Computed values

When the Σ51 (117)[1-10] symmetric tilt grain boundary in CsCl-type IrAl is calculated with r2SCAN meta-GGA (remark: not checked against measurements), the work of separation is 4.08 J/m².